## a-Al$_{2}$O$_{3}$ functionalized with OH at 7.2 groups/nm², F atom (in F2S; bonded to S; one of 2 alike) of reacted SF4 (split into F2OS (with O from the slab, with no bond to the surface), HF (with H from the slab, with no bond to the surface) and F (on Al)), adsorbate coverage of 0.90 per nm²
r2SCAN ΔSCF on r2SCAN+rVV10 geometries results
remark: not checked against measurements; one small patch, and a learned potential made the glass; the surface is metastable, as it has a lower form; other products may be lower
F 1s core-electron binding energy (CEBE) shift referenced to the mean CEBE of the inequivalent F atoms attached to S in an isolated SF$_{4}$ molecule: -1.82 eV
initial-state part of the F 1s shift (relative to F bonded to S in gaseous SF4, the mean over its unlike such atoms): -0.60 eV
final-state (screening) part of the F 1s shift (relative to F bonded to S in gaseous SF4, the mean over its unlike such atoms): -1.22 eV